Computed values

r2SCAN meta-GGA predicts that Sc$_{Pd}^{0}$ in ScPdNiGa (No. 216) (32-site supercell, all Δμ = 0 relative to the elemental phases) has a ΔE$_{f}$ of 1.65 eV.